Calculated properties

| Formula | Space group | Method | Result |
|---|---|---|---|
| W2Ta3Ni | P4/mmm | EAM (force field) | bulk modulus 213 GPa |
| WMoRuCo5 | C2 | PET-OMat-S (machine-learned potential) | volume 12.0 Å³/atom |